First-principles data

LDA run on ordered GaSe0.5S0.5 [P-6m2, hexagonal], external pressure of 2 GPa finished: atomic volume = 21 Å³ per atom
r²SCAN run on B3NPAs [P3m1, trigonal] finished: atomic volume = 10 Å³ per atom
GGA-PBEsol run on AlB2 [P6/mmm] finished: atomic volume = 8 Å³ per atom
MACE-MPA-0 (machine-learned potential) run on Mg3ZnSn2O8 [R-3m] finished: atomic volume = 12 Å³ per atom